First-principles data

With SevenNet-0 (machine-learned potential), we obtain for triclinic C20H10N4O2 (P-1) (remark: doubtful: it includes the strain energy of another functional's geometry) an E_f of -0.12 eV/atom.
Calculations on PbGe3C2 (P3m1) with LAK (remark: doubtful: it includes the strain energy of another functional's geometry) yield an E_f of 0.84 eV/atom.
Calculations on Ta5AlC2 (P-6m2) with GGA-PBEsol yield an E_f of -0.47 eV/atom.
With mBEEF, we obtain for rhombohedral MoTi3C3N (R3m) (remark: doubtful: it includes the strain energy of another functional's geometry) an E_f of -0.94 eV/atom.
Calculations on Ti2FePt9 (P4/mmm) with PET-OMat-S (machine-learned potential) (remark: not the ground state) yield an E_f of -0.65 eV/atom.
Calculations on Ag2Sb2MnSe6 (C2/c) with HSE06 (remark: doubtful: it includes the strain energy of another functional's geometry) yield an E_f of -0.30 eV/atom.
With optB88-vdW, we obtain for monoclinic Ag2Mn3Ir (Pm) (remark: doubtful: it includes the strain energy of another functional's geometry) an E_f of 0.21 eV/atom.
Calculations on hexagonal Sn4C2AsSe (P-6m2) with GAM yield an E_f of 0.89 eV/atom.
With LDA, we obtain for tetragonal Ru4W4Ta (I4/mmm) an E_f of 0.13 eV/atom.
Calculations on inverse Heusler Ti2FeGa (F-43m) with BLYP (remark: doubtful: it includes the strain energy of another functional's geometry) yield an E_f of -0.08 eV/atom.
Calculations on monoclinic ZnCo4Fe (C2/m) with r²SCAN (remark: doubtful: it includes the strain energy of another functional's geometry) yield an E_f of 0.00 eV/atom.
Calculations on rhombohedral Pb2HgBa4 (R-3m) with r²SCAN yield an E_f of -0.73 eV/atom.
Calculations on rhombohedral GaAu3 (R3) with LDA (remark: doubtful: it includes the strain energy of another functional's geometry) yield an E_f of -0.07 eV/atom.
Calculations on orthorhombic NbGaF8 (Cmmm) with SevenNet-0 (machine-learned potential) yield an E_f of -2.72 eV/atom.
Calculations on cubic CuTa (Pm-3m) with HSE06 yield an E_f of 0.22 eV/atom.
Calculations on monoclinic Hg2MgS3 (Cc) with LAK (remark: doubtful: it includes the strain energy of another functional's geometry) yield an E_f of -0.60 eV/atom.